First-principles data

formula & system & theory & gain in potential energy (at 120.49 fs) [eV] & gain in potential energy (at 151.02 fs) [eV] & gain in potential energy (at 182.52 fs) [eV] \\
\hline
GaAs(110) slab whose top Ga atoms each carry one OH and whose top As atoms each carry one H & recoil ejection of AsH from the surface, kick along the outward normal to the group AsH as a whole, which has 3 As-Ga bonds to the surface and whose As lies 2.08 Å below the highest atom, 1.35 nm² cell at 0 K, one trajectory after a recoil of 8.669 eV & r2SCAN molecular dynamics & 6.26 & 6.54 & 6.18 \\